Computed values

* aluminum nitride (AlN), silicon-sulfur pair (SiAl–SN), charge +1, spin 1/2, about Cs symmetry, nucleus: Al with 4 N at 1.89 to 1.93 Å, 3.28 Å from the atom with the most spin: r2SCAN on HSE06 geometries (remark: the sign means little, as η is near 1) quadrupole coupling eQVzz/h of ²⁷Al -1.89 MHz